Simulation summary

According to LDA, w-AlN:In with In at 33.3% of cation sites (film orientation (0001), 0% biaxial strain, Al$_{32}$In$_{16}$N$_{48}$ simulation cell, one quasi-random structure) (remark: not checked against measurements) has a static permittivity perpendicular to c (at fixed strain) of 9.40 and a static permittivity along c (at fixed strain) of 10.75.